{"formula": "Ni5Ca", "sg": "P6/mmm, no. 191", "xc": "r²SCAN", "shear modulus of elasticity [GPa]": 72, "elastic modulus (E) [GPa]": 184}
{"formula": "phenacite-type Zn2GeO4", "xc": "r²SCAN+rVV10", "shear modulus of elasticity [GPa]": 28, "elastic modulus (E) [GPa]": 78}
{"formula": "GaAgTeSe", "sg": "Cc, no. 9", "xc": "r²SCAN+rVV10", "shear modulus of elasticity [GPa]": 17, "elastic modulus (E) [GPa]": 46}
{"formula": "Zr3SnO8", "sg": "P2", "xc": "GGA-PBEsol", "shear modulus of elasticity [GPa]": 39, "elastic modulus (E) [GPa]": 105}
{"formula": "TaZr2C2", "sg": "C2/c, no. 15", "xc": "r²SCAN", "shear modulus of elasticity [GPa]": 130, "elastic modulus (E) [GPa]": 317}
{"formula": "In2Sc4O9", "sg": "P-1, no. 2", "xc": "r²SCAN+rVV10", "shear modulus of elasticity [GPa]": 80, "elastic modulus (E) [GPa]": 211}
{"formula": "InCd2CuS4", "sg": "I-42m, no. 121", "xc": "r²SCAN", "shear modulus of elasticity [GPa]": 21, "elastic modulus (E) [GPa]": 58}
{"formula": "Sc6Sb5Te", "sg": "C2/m, no. 12", "xc": "r²SCAN+rVV10", "shear modulus of elasticity [GPa]": 44, "elastic modulus (E) [GPa]": 110}
{"formula": "ZnHgTeS", "sg": "R3m, no. 160", "xc": "r²SCAN+rVV10", "shear modulus of elasticity [GPa]": 19, "elastic modulus (E) [GPa]": 51}
{"formula": "Zr7N8", "sg": "P-1, no. 2", "xc": "r²SCAN", "shear modulus of elasticity [GPa]": 154, "elastic modulus (E) [GPa]": 378}
{"formula": "Sc2V3O8", "sg": "C2/m", "xc": "r²SCAN", "shear modulus of elasticity [GPa]": 77, "elastic modulus (E) [GPa]": 203}
{"formula": "GaBa2GeN", "sg": "P21/m, no. 11", "xc": "r²SCAN", "shear modulus of elasticity [GPa]": 25, "elastic modulus (E) [GPa]": 64}
{"formula": "ST12 Ge", "xc": "r²SCAN", "shear modulus of elasticity [GPa]": 55, "elastic modulus (E) [GPa]": 127, "observed": "Ge (Fd-3m): shear modulus = 53 GPa, Young's modulus = 132 GPa"}
{"formula": "AgOF", "sg": "P21/c, no. 14", "xc": "r²SCAN", "shear modulus of elasticity [GPa]": 22, "elastic modulus (E) [GPa]": 60}
{"formula": "WMn3O6", "sg": "R-3, no. 148", "xc": "r²SCAN", "shear modulus of elasticity [GPa]": 47, "elastic modulus (E) [GPa]": 127}
{"formula": "BiPd2Te", "sg": "P-6m2, no. 187", "xc": "r²SCAN+rVV10", "shear modulus of elasticity [GPa]": 28, "elastic modulus (E) [GPa]": 77}
{"formula": "InNi2Sc", "sg": "Fm-3m, no. 225", "xc": "r²SCAN", "shear modulus of elasticity [GPa]": 60, "elastic modulus (E) [GPa]": 157}
{"formula": "Zn2Ag3K", "sg": "P6/mmm, no. 191", "xc": "r²SCAN", "shear modulus of elasticity [GPa]": 20, "elastic modulus (E) [GPa]": 54}
{"formula": "Ti2ZrN", "sg": "Cmmm, no. 65", "xc": "r²SCAN", "shear modulus of elasticity [GPa]": 96, "elastic modulus (E) [GPa]": 238}
{"formula": "hexagonal antiperovskite Ba3SbN", "sg": "P63/mmc, no. 194", "xc": "r²SCAN+rVV10", "shear modulus of elasticity [GPa]": 16, "elastic modulus (E) [GPa]": 42}
{"formula": "In5Co2Zr4", "sg": "P2/m, no. 10", "xc": "r²SCAN+rVV10", "shear modulus of elasticity [GPa]": 63, "elastic modulus (E) [GPa]": 158}
{"formula": "grattarolaite (Fe3O7P)", "sg": "R3m, no. 160", "xc": "r²SCAN+U", "shear modulus of elasticity [GPa]": 54, "elastic modulus (E) [GPa]": 145}
{"formula": "FeNi2O4", "sg": "Fd-3m, no. 227", "xc": "r²SCAN", "shear modulus of elasticity [GPa]": 60, "elastic modulus (E) [GPa]": 163}
{"formula": "olivine-type SnMg2Se4", "xc": "r²SCAN+rVV10", "shear modulus of elasticity [GPa]": 24, "elastic modulus (E) [GPa]": 61}
{"formula": "CuInSeS", "sg": "I212121", "xc": "r²SCAN+rVV10", "shear modulus of elasticity [GPa]": 25, "elastic modulus (E) [GPa]": 66}
{"formula": "V2Sm2O7", "sg": "Fd-3m, no. 227", "xc": "r²SCAN+U", "shear modulus of elasticity [GPa]": 88, "elastic modulus (E) [GPa]": 230}
{"formula": "ilmenite TiMgO3", "xc": "r²SCAN+U", "shear modulus of elasticity [GPa]": 96, "elastic modulus (E) [GPa]": 243}
{"formula": "Co5Fe", "sg": "Cmmm, no. 65", "xc": "r²SCAN", "shear modulus of elasticity [GPa]": 79, "elastic modulus (E) [GPa]": 210}
{"formula": "CdNi", "sg": "Fd-3m, no. 227", "xc": "r²SCAN", "shear modulus of elasticity [GPa]": 42, "elastic modulus (E) [GPa]": 110}
{"formula": "Cd4Ge2O10", "sg": "Imm2, no. 44", "xc": "r²SCAN", "shear modulus of elasticity [GPa]": 13, "elastic modulus (E) [GPa]": 37}
{"formula": "Al3Hf3C", "sg": "Fd-3m, no. 227", "xc": "r²SCAN", "shear modulus of elasticity [GPa]": 90, "elastic modulus (E) [GPa]": 224}
{"formula": "Cu3NaS3", "sg": "R-3, no. 148", "xc": "r²SCAN", "shear modulus of elasticity [GPa]": 19, "elastic modulus (E) [GPa]": 49}